bare W(110) as against amorphous SiO$_2$ with 4.1 × 10¹⁴ OH/cm², initial uptake of trichloro(cyclopentadienyl)hafnium after the inhibitor bis(dimethylamino)dimethylsilane (100 Pa; a layer with a one-molecule gap in each cell wherever it stays), at 10 Pa precursor / transition-state theory on optB88-vdW//r²SCAN+rVV10 (no better than guessing on published processes) (remark: r2SCAN+rVV10 missed its lab check on sticking probabilities; first steps on ideal surfaces, not a film's selectivity; one patch of a glass that a learned potential made; the slab has a lower form; this approach missed its lab check on selectivity; uptake on SiO2 may be too high; uptake on W(110) may be too high) / lg of the substrate-to-substrate uptake rate ratio, W(110) divided by SiO$_2$, T = 150 °C 2.1 / lg of the substrate-to-substrate uptake rate ratio, W(110) divided by SiO$_2$, T = 250 °C 2.7 / lg of the substrate-to-substrate uptake rate ratio, W(110) divided by SiO$_2$, T = 350 °C 3.0